First-principles data

According to DFT-r2SCAN, Cd1 K1 N3 O6 (R3) (remark: without LO-TO splitting) has a highest optical phonon frequency at Γ of 1381 cm⁻¹.

At the DFT-r2SCAN level, Hf2 N2 Te1 (Immm) (remark: has imaginary modes; without LO-TO splitting) shows a highest optical phonon frequency at Γ of 661 cm⁻¹.

According to DFT-r2SCAN, Zr5Pb3Se (P63/mcm) (remark: without LO-TO splitting) has a highest optical phonon frequency at Γ of 267 cm⁻¹.

At the DFT-r2SCAN level, intermetallic Y$_3$Pt$_2$Ga$_9$ (Immm) (remark: has imaginary modes; without LO-TO splitting) shows a highest optical phonon frequency at Γ of 243 cm⁻¹.

At the r2SCAN+U level, the chromium titanium oxide CrTi$_6$O$_{12}$ (P$\bar{1}$) (remark: without LO-TO splitting) shows a highest optical phonon frequency at Γ of 738 cm⁻¹.

At the DFT-r2SCAN level, the barium copper fluoride BaCuF$_4$ (Cmc2$_1$) (remark: without LO-TO splitting) shows a highest optical phonon frequency at Γ of 540 cm⁻¹.

According to DFT-r2SCAN, the hafnium copper germanide Hf$_3$Cu$_4$Ge$_2$ (P$\bar{6}$2m) (remark: without LO-TO splitting) has a highest optical phonon frequency at Γ of 250 cm⁻¹.

According to r2SCAN+rVV10, C$_3$HO$_6$Tb (Pnma) (remark: has imaginary modes; without LO-TO splitting) has a highest optical phonon frequency at Γ of 3145 cm⁻¹.